trigonal ordered Ba0.5Sr0.5ZnSn (space group P-3m1) by PET-OMat-S (machine-learned potential) → second-order elastic constant C44 24.95 GPa, νH 0.214, aggregate compressional wave velocity VP 3.500 km s⁻¹, transverse sound velocity vt of the polycrystalline aggregate 2.111 km s⁻¹, Debye temperature (elastic) 222.6 K
triclinic ordered Mo0.5W0.5F5 (space group P-1) by HISS → calculated bandgap 0.66 eV
tetragonal NbF4 (space group I4/mmm) by optB86b-vdW → average DOS within approximately ±0.4 eV of the Fermi level 0.673 states/eV per atom
monoclinic ordered Na0.4K0.6Br (space group C2/m), cell parameters taken from Na2Tl3Br5 by r2SCAN → εs 6.5